Calculations on InSc<sub>2</sub>BN<sub>4</sub> (space group R3m) with hybrid DFT (HSE06) yield a computed band gap of 1.83 eV.
With DFT-PBEsol, we obtain for Al<sub>2</sub>PAsO<sub>8</sub> (space group Cmmm) (with the lattice vectors of Al<sub>2</sub>PSbO<sub>8</sub>) (remark: without LO-TO splitting) a highest-frequency Γ mode without LO–TO splitting of 788 cm^-1.
With DFT-PBEsol, we obtain for EuMn2Bi2 (space group P-3m1) (remark: not the ground state) a lowest optical-branch frequency at the BZ center (negative for an imaginary mode) of 41.55 cm^-1.
Calculations on TlNa<sub>2</sub>PO<sub>4</sub> (space group I-42m) with SevenNet-l3i5+D3(BJ) (machine-learned potential) yield a G<sub>Hill</sub> of 17.51 GPa, a polycrystalline Young's modulus (Hill) of 47.37 GPa, a c<sub>11</sub> of 101.3 GPa, a c<sub>12</sub> of 38.07 GPa, a c<sub>13</sub> of 41.83 GPa and a c<sub>33</sub> of 56.12 GPa.
With DFT (r2SCAN), we obtain for AuV<sub>8</sub> (space group I4/mmm) (+2% (001) biaxial strain) a strain component in the direction normal to (001) of -1.976 %.
With hybrid DFT (HSE06), we obtain for In<sub>2</sub>ScYN<sub>4</sub> (space group P4mm) a lattice constant a of 3.326 Å, a cell length c of 9.228 Å, a volumetric mass density of 6.824 g cm⁻³ and an average nearest-neighbor distance of 2.258 Å.
With DFT (LDA), we obtain for Re<sub>3</sub>S<sub>3</sub>Se<sub>2</sub>Te (space group P3m1) a DOS within ~0.2 eV of E<sub>F</sub> of 0.825 states/eV per atom and a highest spin moment of any atom of 0.045 Bohr magnetons.
Calculations on Zr<sub>5</sub>Ta<sub>2</sub> (space group I4/mmm) with HISS yield a DOS within ~0.2 eV of E<sub>F</sub> of 1.071 states/eV per atom.